Computed values

We ran r2SCAN+rVV10 on MoAlPO₇ [P2₁/c, monoclinic] and found that its volume is 12 Å³ per atom. We ran r2SCAN on W₅Si₃ [I4/mcm, tetragonal] and found that its formation energy is -0.2 eV per atom. When it is measured, the formation enthalpy is -170 kJ/mol.